Simulation summary

Compound  System  Functional  Remark  Trap energy E$_{T}$ − E$_{V}$ for the 0/-1 transition, referenced to the Si valence band [eV]
Si dangling bond (backed by two O and one Si) with Al in place of the Si near the interface of SiO2 on Si(001) (model 2)  0.9 Å into the a-SiO$_{2}$ from interface 1  HSE06  one site in one model; a metastable level; the defect moves or rebonds away from this site; the carrier is trapped on other atoms nearby; this method missed its lab check  0.99